Calculated properties

- cubic BAs in F-43m, Ag on B's site: r2SCAN (remark: the spin is unsure; this charge state isn't settled) Ag site-projected magnetic moment inside the PAW augmentation sphere, defect charge +1 0.14 μ_B
- zircon-type HfSiO$_4$, Ag substitutional on Hf (Ag$_\text{Hf}$): r2SCAN (remark: the spin is unsure; this charge state isn't settled) Ag site-projected magnetic moment inside the PAW augmentation sphere, defect charge 0 0.24 μ_B, Ag site-projected magnetic moment inside the PAW augmentation sphere, defect charge -2 0.59 μ_B